1. Lu4V3TcO14 in R-3m: r²SCAN+U largest atomic magnetic moment 1.70 μB, μ_0M_s 0.28 T, energy of the lowest non-ferromagnetic order relative to the ferromagnetic state 12.6 meV per magnetic atom
2. YCdSbTe in P3m1: hybrid DFT (HSE06) formation energy per atom -0.95 eV/atom
3. SnF4 in I41/a: r²SCAN+rVV10 magnetization M 0.00 μB per atom
4. Ni3In2S2 shandite: DFT (r2SCAN) magnetization M 0.00 μB per atom
5. BaAgS2 in C2/m: hybrid DFT (HSE06) magnetization M 0.00 μB per atom
6. RbCuS in Cmcm: DFT (PBE) ρ 2.84 g cm⁻³, E_compound − E_competing phases 11 meV/atom, cohesive energy 3.20 eV/atom
7. Cu3PSe2S2 in Pmn21: r²SCANh theoretical minimum vertical gap between the valence and conduction bands 1.57 eV, ρ 4.91 g cm⁻³, E_compound − E_competing phases 19 meV/atom
8. Li3V4N8 in P-4: DFT (r2SCAN) ρ 3.03 g cm⁻³, E_compound − E_competing phases 215 meV/atom, cohesive energy 4.90 eV/atom, DOS at the Fermi level 0.18 per eV per atom
9. CaBiF7 in C2/c, ion: Li, by: interstitial: the learned potential PET-MAD (on structures that it relaxed and DFT didn't) MLIP-predicted Em(Li_i) 0.11 eV, ML-potential 3D percolation barrier for interstitial Li migration 1.50 eV
10. LaVO4 in P3121: DFT (r2SCAN) magnetization M 0.00 μB per atom
11. Sc3Ir2PdAl3 in P-62m: DFT (r2SCAN) cell volume per atom 17.2 Å³/atom
12. CaThO3 in R3c: hybrid DFT (HSE06) cell volume per atom 16.0 Å³/atom